Simulation summary

trigonal ThAlSi₂ [P-3m1] by r²SCAN, from the Fermi surface -> mean free-carrier plasma frequency ωpl 4.04 eV